Task: estimate the r²SCAN+rVV10 result for AuFSrTe [P4/nmm].
Answer: magnetic moment 0.00 μB/atom

Task: estimate the DFT-LDA result for Li2MgZrF8 [I-4].
Answer: magnetic moment 0.00 μB/atom

Q: What does HSE06 hybrid DFT give for CuBeP [F-43m]?
A: The magnetic moment is 0.00 μB/atom.

Task: estimate the r²SCAN+rVV10 result for Se2SnSr [C2/c].
Answer: magnetic moment 0.00 μB/atom

Task: estimate the r2SCAN meta-GGA result for AgAsCa [Pnma].
Answer: magnetic moment 0.00 μB/atom

Task: estimate the optB86b-vdW result for thallium bismuth disulfide [P-6m2].
Answer: magnetic moment 0.00 μB/atom

Task: estimate the r2SCAN meta-GGA result for As2Ru3Sc3Si [P-62m].
Answer: magnetic moment 0.00 μB/atom

Task: estimate the r²SCAN+rVV10 result for SrCuSb [P63/mmc].
Answer: magnetic moment 0.00 μB/atom

Task: estimate the r²SCAN+rVV10 result for CdSiP2 [I-42d].
Answer: magnetic moment 0.00 μB/atom

Q: What does r2SCAN meta-GGA give for Ag2As2Na [I4/mmm]?
A: The magnetic moment is 0.00 μB/atom.

Q: What does r2SCAN meta-GGA give for AcSi3Ti [P63/mmc]?
A: The magnetic moment is 0.00 μB/atom.

Q: What does r2SCAN meta-GGA give for tetragonal strontium magnesium molybdenum oxide?
A: The magnetic moment is 0.00 μB/atom.

Task: estimate the DFT (PBE) result for MnP-type molybdenum monoarsenide [Pnma].
Answer: magnetic moment 0.00 μB/atom

Q: What does r2SCAN meta-GGA give for K2LiBF6 [Fm-3m]?
A: The magnetic moment is 0.00 μB/atom.

Q: What does r2SCAN meta-GGA give for Ge2O6Sn [P-31m]?
A: The magnetic moment is 0.00 μB/atom.

Task: estimate the r2SCAN meta-GGA result for Hf2Mo3Zn [R-3m].
Answer: magnetic moment 0.00 μB/atom